Calculated properties

SnGeP4N8 (Pc) | r2SCAN+rVV10 | density: 4.10 g/cm³ | energy above competing phases: 1 meV/atom | cohesive energy: 4.77 eV/atom